Computed values

We ran DFT (PBEsol) on the (11-20) surface of CoCu2 [P-6m2] (4.9 Å film) and found that its net moment is 0.6 μB/atom.

We ran HSE06 hybrid DFT on the (112̄0) face of F₆Mn₂Sn [P3̄1m, no. 162] (5.5 Å film) and found that its net moment is 1.1 μB/atom.

We ran MS0 on AgBaF₆Ni [C2, no. 5] and found that its net moment is 0.1 μB/atom.

When a (010) film of Co2Ni3As2 (about 11 Å thick (on the ordered crystal's own axes), with Fe for the outermost Co) is calculated with N12, the net moment is 0.4 μB/atom.

We ran PBEsol+SOC on a sheet of MnGeCl4 [C2/m] (1 layer) and found that its net moment is 0.8 μB/atom.

We ran r2SCAN meta-GGA on the (001) surface of Co4PtNi8 [C2/m] (10.2 Å film) and found that its net moment is 1.1 μB/atom.

We ran DFT (PBEsol) on Ca₂MnO₆Ta [P2₁/m, no. 11] and found that its net moment is 0.4 μB/atom.

When the (001) face of F₆MoNa [Fm3̄m, no. 225] (12.5 Å film) is calculated with HSE06 hybrid DFT, the net moment is 0.1 μB/atom.

We ran BEEF-vdW on Co₃Hf₂Mn [R3̄m, no. 166] and found that its net moment is 0.5 μB/atom.

When the (010) face of GdSi [Pnma, no. 62] (5.8 Å film) is calculated with HISS, the net moment is 3.7 μB/atom.

We ran vdW-DF on CoO₃Pt [Cmmm, no. 65] and found that its net moment is 0.4 μB/atom.

We ran TM on rock-salt CrN [Fm-3m] (remark: not the ground state) and found that its net moment is 1.4 μB/atom.

We ran GAM on Pd5Ni [R32] and found that its net moment is 0.4 μB/atom.

When the (001) face of Ag₂Au₈Cr [P1̄, no. 2] (22.7 Å film) is calculated with DFT (PBEsol) (remark: not the ground state), the net moment is 0.4 μB/atom.

We ran DFT (PBEsol) on the (001) face of B₄Cr [Pnnm, no. 58] (8.5 Å film) and found that its net moment is 0.1 μB/atom.

We ran r2SCAN meta-GGA on a film with its surfaces parallel to the (100) planes of CuPd₂Sc (about 10 Å thick ({110} on the underlying tetragonal axes), with Mn for the outermost Cu) and found that its net moment is 0.4 μB/atom.

We ran DFT (PBEsol) on a (0001) film of Ba2NiF6 (about 9 Å thick (on the ordered crystal's own axes), with Sr for the outermost Ba) and found that its net moment is 0.2 μB/atom.

When CoIr₄ [I4/m, no. 87] is calculated with HSE12s, the net moment is 0.5 μB/atom.

We ran HSE06 hybrid DFT on MgCdCoAs2O8 [P1] and found that its net moment is 0.2 μB/atom.

When Cr₂S₆Ta [P3̄1m, no. 162] is calculated with vdW-DF-cx, the net moment is 0.6 μB/atom.

We ran rev-vdW-DF2 on HgMnF6 [C2/m] and found that its net moment is 0.4 μB/atom.

We ran DFT (PBEsol) on FMnRaSb [P4/nmm, no. 129] (remark: not the ground state) and found that its net moment is 0.9 μB/atom.

We ran r2SCAN meta-GGA on the (101̄0) face of CoNb₂Ni₃ [P6₃/mmc, no. 194] (4.1 Å film) and found that its net moment is 0.5 μB/atom.

When the (110) surface of Sc5CoAg4 [P4/mmm] (9.2 Å film) is calculated with DFT (PBEsol), the net moment is 0.0 μB/atom.